We ran r2SCAN meta-GGA on Ni (001) (d_slab = 12.1 Å) and found that its DOS near EF (about ±0.2 eV) is 1.264 states/eV per atom, its spin polarisation near the Fermi level is -78.26 % and its maximum atom-resolved spin moment is 0.802 Bohr magnetons.
When a S dopant on a Te site (S(Te)) in La2PTe (#166) (1 of 7 replaced) is calculated with HSE06 hybrid DFT, the DOS near EF (about ±0.4 eV) is 0.338 states/eV per atom.
We ran DFT (PBEsol) on Pb4SnS5 (I4/m) and found that its elastic stiffness coefficient c44 is 19.75 GPa, its isotropic Poisson ratio (VRH) is 0.267, its longitudinal sound speed in the polycrystalline material is 3.785 km s⁻¹, its speed of sound (shear waves, polycrystal) is 2.134 km s⁻¹ and its Debye temperature from elastic constants is 240.7 K.
When TiRuPtAl (110) (#99) (d_slab = 4.4 Å) is calculated with DFT (PBEsol), the computed VBM–CBM gap is 0.0 eV.
When CoPt4Cu7 (P2/m) is calculated with HSE06 hybrid DFT (remark: doubtful: it includes the strain energy of another functional's geometry), the enthalpy of formation is -0.2 eV per atom.
We ran vdW-DF-cx on VZrS2Se2 (#164) and found that its DOS near EF (about ±0.4 eV) is 0.437 states/eV per atom, its spin polarisation near the Fermi level is 65.84 % and its maximum atom-resolved spin moment is 1.193 Bohr magnetons.
We ran SevenNet-0 (machine-learned potential) on Ba8LaYO10 (#75) and found that its speed of sound (shear waves, polycrystal) is 2.163 km s⁻¹ and its Debye temperature from elastic constants is 260.4 K.
When FrAgSnCl6 (#149) is calculated with PET-MAD-S 1.6+D3(BJ) (machine-learned potential), the enthalpy of formation is -1.3 eV per atom.
We ran HSE06 hybrid DFT on W4C3 (11-20) (#166) (d_slab = 6.0 Å) and found that its E_vac − EF is 4.5 eV.
We ran mTASK on neutral antisite Y on the Rh sublattice (Y(Rh)) (site 2 of 2) in Y4Rh3Au (#123) (supercell of 32 atoms) and found that its DOS near EF (about ±0.4 eV) is 0.510 states/eV per atom.
We ran DFT (PBEsol) on a (110)-oriented film of Nb3Au2 (around 10 angstroms thick, outermost niobium swapped out for tantalum) and found that its DOS near EF (about ±0.2 eV) is 0.708 states/eV per atom.
When SrV3O8 (110) (#12) (d_slab = 14.0 Å) is calculated with DFT (PBEsol), the surface energy is 1.0 J/m2.
When a neutral missing Al atom (V(Al)) (site 2 of 4) in InGaAl4P6 (#156) (supercell of 36 atoms) is calculated with TASK, the computed maximum gap around the Fermi energy is 1.531 eV and the computed occupied-unoccupied gap is 0.000 eV.
When Si2GeSb3Te9 (#8) is calculated with DFT-LDA (remark: doubtful: it includes the strain energy of another functional's geometry), the energy relative to the composition-weighted average of GeSbTe3 and SiSbTe3 in their R3m forms is -2.7 meV atom⁻¹.
When Sn2PtS5Se (#8) is calculated with rVV10, the hole effective mass mh* harmonically averaged over directions is 0.405 m₀, the polycrystalline shear modulus in the Voigt-Reuss-Hill approximation is 23.07 GPa, the Hill-averaged Young's modulus is 57.98 GPa and the isotropic Poisson ratio (VRH) is 0.257.
We ran r2SCAN meta-GGA on neutral antisite Ba on the La sublattice (Ba(La)) in Ba3LaAg4 (#123) (supercell of 32 atoms) and found that its DOS near EF (about ±0.4 eV) is 0.814 states/eV per atom.